[LDA] Ta4Pd3Pt3 in Cmmm (remark: doubtful: it includes the strain energy of another functional's geometry): Ta2Pd3–Ta2Pt3 mixing energy (I4/mmm endmembers as reference) = -8.593 meV/atom